Calculated properties

| compound | space group | functional | compression modulus [GPa] |
|---|---|---|---|
| VBa3O6 | Cmc2_1 | r²SCAN+U | 51 |
| GaInAsP | Cc | r²SCAN+rVV10 | 73 |
| Ti2O(PO4)2·2H2O | P-1 | DFT-r2SCAN | 51 |
| Ti3CrS6 | R-3 | DFT-r2SCAN | 65 |